Calculated properties

Within HSE06 on r2SCAN geometries, an O atom (bonded to 4 Ga at 1.95 to 2.10 Å) in glassy Ga2O3 (pristine structure from quench run 7) (remark: such values missed their lab check; a learned potential made the glass) is found to have an electric quadrupole coupling constant C_Q of the O-17 nucleus of 1.61 MHz.